DFT results

CdZnSeTe (space group No. 160) | PET-OMat-S (machine-learned potential) | E_f: -0.56 eV per atom
CuTi2S4 (space group I41/amd), Ga substituting for Cu, 1 in 4 | GGA-PBEsol | unit cell dimension a: 7.010 Å | c-axis lattice parameter: 9.908 Å | ⟨d⟩ from the doped site to its 4 NNs: 2.266 Å | relative change in mean atomic volume: 1.147 %
Sr2GaSbO6 (space group No. 87) | r²SCAN | E_f: -2.47 eV per atom
SnMgTiTe4 (space group No. 160), free-standing 2D crystal, 1 layer | rVV10 | E_f: -0.40 eV per atom
2H-WSe2 (space group No. 194) | PBE+D3(BJ) | theoretical max. energy gap near EF: 0.862 eV | theoretical HOMO-LUMO energy gap ΔEHL: 0.862 eV; vs experimental value: band gap 1.2 eV (indirect)
zincblende MgSe | r²SCAN | volume: 26.2 A^3/atom
CaPbTe2 (space group No. 123), neutral vacancy on the tellurium sublattice (next to 4 Ca and 2 Pb), 32-atom cell | HSE (remark: doubtful: the step to a band edge, which was taken from another method's bands, may not hold here) | theoretical HOMO-LUMO energy gap ΔEHL: 0.187 eV
ordered Mg0.5Zn0.5O (space group No. 156), neutral magnesium-on-zinc antisite, 36-atom cell, from the pure elements | SevenNet-l3i5 (machine-learned potential) | ΔEf: -2.35 eV
Al3InGa4O12 (space group No. 164) | MACE-MPA-0 (machine-learned potential) | bulk modulus K: 185 GPa
Ti5VO10 (space group No. 38) | GGA-PBEsol | average DOS within approximately ±0.4 eV of the Fermi level: 0.585 states/eV per atom | spin polarization ratio near the Fermi energy: 51.54 % | maximum site-projected spin moment: 1.526 μ_B
NbOBrI (space group No. 5) | MACE-MPA-0+D3(BJ) (machine-learned potential) | Hill shear modulus: 19.49 GPa | Young's modulus E in the Hill approximation: 48.53 GPa | isotropic Poisson ratio (VRH): 0.245
Ta2VC3 (space group No. 71), (001) facet, 14.0 Å film | GGA-PBE | mean nearest-neighbor separation: 2.143 Å | slab thickness d between the centres of the outermost atoms: 12.39 Å | minimum distance between any two atoms: 2.073 Å